Computed values

VWSe2Te2 in P3m1 | LDA | total magnetic moment per atom: 0.1 μB/atom
Hf6Nb2VIn3 in Cmmm | PBEsol+SOC | total magnetic moment per atom: 0.1 μB/atom
Cs2SrMnI2Br4 in I4/mmm | LAK | total magnetic moment per atom: 0.5 μB/atom
CoNi3Te4O4 in I4mm | PBEsol | total magnetic moment per atom: 0.1 μB/atom
FeAs2O in Pmc21 | rVV10 | total magnetic moment per atom: 0.0 μB/atom
WRuCoNi in Pmmm, (001)-plane biaxial strain: +1% | PBEsol | total magnetic moment per atom: 0.2 μB/atom
SnVSe2Te2 in P3m1 | PBEsol | total magnetic moment per atom: 0.1 μB/atom
Mn4Fe in I4/m, at 6 GPa | AM05 | total magnetic moment per atom: 1.1 μB/atom